Computed values

Q: What does r²SCAN give for a Sr$_3$Al$_2$Sn$_2$(011) slab [Immm] (outermost layer half a layer of Sr, subsurface Sr and Sn)?
A: The half the trace of the surface stress tensor (tensile positive) is 0.2 N/m.

Q: What does r²SCAN give for a Mn$_2$Al$_{13}$(011) slab [P$\bar{1}$] (outermost layer Al, subsurface 2 Al)?
A: The half the trace of the surface stress tensor (tensile positive) is -0.4 N/m.

Task: estimate the r²SCAN result for an α-elemental boron(10$\bar{1}$1) slab [R$\bar{3}$m] (outermost layer B, subsurface B and 2 B).
Answer: half the trace of the surface stress tensor (tensile positive) -0.8 N/m

Task: estimate the r²SCAN result for a Fe$_3$Ga$_2$(01$\bar{1}$5) slab [R$\bar{3}$m] (outermost layer Fe$_3$Ga$_2$, subsurface Fe$_3$Ga$_2$).
Answer: half the trace of the surface stress tensor (tensile positive) 2.4 N/m

Q: What does r²SCAN+U give for the (110) surface of MnTi2O4 [I41/a] (ending in half a plane of Mn over O)?
A: The half the trace of the surface stress tensor (tensile positive) is 0.9 N/m.

Q: What does r²SCAN give for an YGe$_2$(110) slab [Cmmm] (outermost layer half a layer of Ge, subsurface Ge and Ge)?
A: The half the trace of the surface stress tensor (tensile positive) is 0.8 N/m.

Task: estimate the r²SCAN result for an YCoIn$_5$(100) slab [P4/mmm] (outermost layer half a layer of In, subsurface YCoIn$_2$).
Answer: half the trace of the surface stress tensor (tensile positive) 1.9 N/m

Task: estimate the r²SCAN result for a CuNb$_{13}$O$_{33}$(100) slab [C2/m] (outermost layer half a layer of O, subsurface Nb, O, half a layer of O, NbO, O, half a layer of O and NbO$_2$).
Answer: half the trace of the surface stress tensor (tensile positive) 3.3 N/m